{"compound": "copper zinc gallium telluride (Cu₂ZnGaTe₄)", "space_group": "I-42m", "system": "point defect Mn_Cu, 1 of 8 replaced", "method": "DFT (r2SCAN)", "length of lattice vector a [Å]": 5.992, "cell parameter along the c axis [Å]": 12.19, "average nearest-neighbor distance at the 4-coordinate dopant site [Å]": 2.691, "lattice volume change on a per-atom basis [%]": 1.487}
{"compound": "ordered LaAs₀.₅Sb₀.₅", "space_group": "R-3m", "method": "hybrid DFT (HSE06)", "near-Fermi-level density of states (DOS, window half-width ≈ 0.4 eV) [states/eV per atom]": 0.086}
{"compound": "gamma-gallium(II) selenide", "space_group": "R3m", "system": "point defect Ta_Se (site 1 of 2), doped with 12.5% tantalum", "method": "PBEsol+SOC", "remark": "doubtful: the moment doesn't fit the electron count, so bands are partly filled on this k-mesh", "total spin moment ms of the cell [μ_B]": 0.562, "largest single-site spin moment (m_max) [μ_B]": 0.371, "highest atom-resolved orbital moment mL in absolute value [μ_B]": 0.210}
{"compound": "strontium actinium iron oxide (SrAcFeO₄)", "space_group": "I4mm", "system": "point defect Hᵢ[0], 35-atom supercell", "method": "r2SCAN+rVV10", "near-Fermi-level density of states (DOS, window half-width ≈ 0.4 eV) [states/eV per atom]": 0.239, "degree of spin polarisation around EF [%]": -84.30, "total spin moment ms of the cell [μ_B]": 23.73, "largest single-site spin moment (m_max) [μ_B]": 3.866}